First-principles data

Calculations on Mg2In2Te5 (magnesium indium telluride) in P-3m1 with r2SCAN+rVV10 yield a highest principal lattice thermal conductivity (LTC) at 300 K from an r2SCAN phonon BTE calculation of 2.20 W/(m K). Calculations on Hf3WN6 in Cmc21 with DFT (r2SCAN) yield a highest principal lattice thermal conductivity (LTC) at 300 K from an r2SCAN phonon BTE calculation of 7.21 W/(m K). Calculations on BaSrMgP2 (barium strontium magnesium phosphide) in Cmc21 with r2SCAN+rVV10 yield a highest principal lattice thermal conductivity (LTC) at 300 K from an r2SCAN phonon BTE calculation of 3.92 W/(m K). Calculations on trirutile zinc tantalate with DFT (r2SCAN) yield a highest principal lattice thermal conductivity (LTC) at 300 K from an r2SCAN phonon BTE calculation of 4.67 W/(m K). With DFT (r2SCAN), we obtain for MgAl2GeN4 in I-42m a highest principal lattice thermal conductivity (LTC) at 300 K from an r2SCAN phonon BTE calculation of 93.58 W/(m K). With DFT (r2SCAN), we obtain for ordered Mg0.5Cd0.5Se in P-4m2 a highest principal lattice thermal conductivity (LTC) at 300 K from an r2SCAN phonon BTE calculation of 8.04 W/(m K) and an increase in κ_L from natural abundance to isotopically pure at 300 K in r2SCAN of 3.59 %. With DFT (r2SCAN), we obtain for ordered Cd0.5Zn0.5GeP2 in I-4 a highest principal lattice thermal conductivity (LTC) at 300 K from an r2SCAN phonon BTE calculation of 19.45 W/(m K) and an increase in κ_L from natural abundance to isotopically pure at 300 K in r2SCAN of 6.33 %. With DFT (r2SCAN), we obtain for BaGe2O5 (barium digermanate) in Cmce a highest principal lattice thermal conductivity (LTC) at 300 K from an r2SCAN phonon BTE calculation of 6.53 W/(m K). With DFT (r2SCAN), we obtain for ScAsS in Pnma (temperature: 300) (remark: without scattering by electrons) a highest principal lattice thermal conductivity (LTC) at 300 K from an r2SCAN phonon BTE calculation of 11.64 W/(m K), a lattice contribution to the thermal conductivity at 300 K (directional average, single isotope per element, r2SCAN + BTE) of 8.64 W/(m K), an aa component of the lattice thermal conductivity tensor at 300 K (BTE with r2SCAN force constants) of 3.14 W/(m K), a r2SCAN lattice thermal conductivity κ_L in the b direction at 300 K from the phonon Boltzmann equation of 11.64 W/(m K) and a phonon thermal conductivity along the c axis at 300 K from r2SCAN Boltzmann transport calculations of 11.03 W/(m K). With DFT (r2SCAN), we obtain for Zn3BeO4 (zinc beryllium oxide) in I-42m a highest principal lattice thermal conductivity (LTC) at 300 K from an r2SCAN phonon BTE calculation of 23.68 W/(m K). Calculations on Ag2CdSiS4 in Pmn21 with DFT (r2SCAN) yield a highest principal lattice thermal conductivity (LTC) at 300 K from an r2SCAN phonon BTE calculation of 0.85 W/(m K). Calculations on chalcopyrite MgSnAs2 with r2SCAN+rVV10 yield a highest principal lattice thermal conductivity (LTC) at 300 K from an r2SCAN phonon BTE calculation of 13.36 W/(m K). With DFT (r2SCAN), we obtain for LiAlSi in F-43m a highest principal lattice thermal conductivity (LTC) at 300 K from an r2SCAN phonon BTE calculation of 21.00 W/(m K). With DFT (r2SCAN), we obtain for Na2C2O4 in P21/c a highest principal lattice thermal conductivity (LTC) at 300 K from an r2SCAN phonon BTE calculation of 1.94 W/(m K). With DFT (r2SCAN), we obtain for Cd3Te2S in Cc (temperature: 300) a highest principal lattice thermal conductivity (LTC) at 300 K from an r2SCAN phonon BTE calculation of 3.90 W/(m K), a lattice contribution to the thermal conductivity at 300 K (directional average, single isotope per element, r2SCAN + BTE) of 3.68 W/(m K), a four-phonon (4ph) share of scattering among the phonons responsible for heat transport at 300 K from the Peierls–Boltzmann equation in r2SCAN of 21.3 %, a phonon mean-free-path at a normalised accumulated thermal conductivity of 0.5 at 300 K (Peierls–Boltzmann equation, r²SCAN) of 188.7 nm, an aa component of the lattice thermal conductivity tensor at 300 K (BTE with r2SCAN force constants) of 3.69 W/(m K) and a r2SCAN lattice thermal conductivity κ_L in the b direction at 300 K from the phonon Boltzmann equation of 3.47 W/(m K). With r2SCAN+rVV10, we obtain for AgZnInTe3 in C2221 (temperature: 300) a highest principal lattice thermal conductivity (LTC) at 300 K from an r2SCAN phonon BTE calculation of 2.33 W/(m K), a lattice contribution to the thermal conductivity at 300 K (directional average, single isotope per element, r2SCAN + BTE) of 2.09 W/(m K), a four-phonon (4ph) share of scattering among the phonons responsible for heat transport at 300 K from the Peierls–Boltzmann equation in r2SCAN of 25.7 %, a phonon mean-free-path at a normalised accumulated thermal conductivity of 0.5 at 300 K (Peierls–Boltzmann equation, r²SCAN) of 73.1 nm, an aa component of the lattice thermal conductivity tensor at 300 K (BTE with r2SCAN force constants) of 1.59 W/(m K) and a r2SCAN lattice thermal conductivity κ_L in the b direction at 300 K from the phonon Boltzmann equation of 2.30 W/(m K). Calculations on YAlSe3 (yttrium aluminum selenide) in Pm with DFT (r2SCAN) yield a highest principal lattice thermal conductivity (LTC) at 300 K from an r2SCAN phonon BTE calculation of 3.02 W/(m K). With r2SCAN+rVV10, we obtain for In4SnTe7 in Pmn21 a highest principal lattice thermal conductivity (LTC) at 300 K from an r2SCAN phonon BTE calculation of 0.73 W/(m K). With r2SCAN+rVV10, we obtain for In3AsP2 in Cc a highest principal lattice thermal conductivity (LTC) at 300 K from an r2SCAN phonon BTE calculation of 33.59 W/(m K). With r2SCAN+rVV10, we obtain for HfS3 (hafnium trisulfide) in P21/m a highest principal lattice thermal conductivity (LTC) at 300 K from an r2SCAN phonon BTE calculation of 24.41 W/(m K). Calculations on hexagonal YGaO3 in P63cm with DFT (r2SCAN) yield a highest principal lattice thermal conductivity (LTC) at 300 K from an r2SCAN phonon BTE calculation of 14.72 W/(m K) and an increase in κ_L from natural abundance to isotopically pure at 300 K in r2SCAN of 1.0 %. Calculations on thortveitite (Sc2Si2O7) in C2/m with DFT (r2SCAN) yield a highest principal lattice thermal conductivity (LTC) at 300 K from an r2SCAN phonon BTE calculation of 9.84 W/(m K). With DFT (r2SCAN), we obtain for NaSmS2 (sodium samarium sulfide) in R-3m a highest principal lattice thermal conductivity (LTC) at 300 K from an r2SCAN phonon BTE calculation of 4.49 W/(m K). Calculations on PtAlO4 in Cmmm (temperature: 300) with DFT (r2SCAN) (remark: without scattering by electrons; metallic, and in good metals electrons carry most of the heat; the lattice part leaves out scattering by electrons, so may be too high) yield a highest principal lattice thermal conductivity (LTC) at 300 K from an r2SCAN phonon BTE calculation of 108.14 W/(m K), a lattice contribution to the thermal conductivity at 300 K (directional average, single isotope per element, r2SCAN + BTE) of 64.75 W/(m K), an aa component of the lattice thermal conductivity tensor at 300 K (BTE with r2SCAN force constants) of 55.88 W/(m K), a r2SCAN lattice thermal conductivity κ_L in the b direction at 300 K from the phonon Boltzmann equation of 27.55 W/(m K) and a phonon thermal conductivity along the c axis at 300 K from r2SCAN Boltzmann transport calculations of 108.14 W/(m K).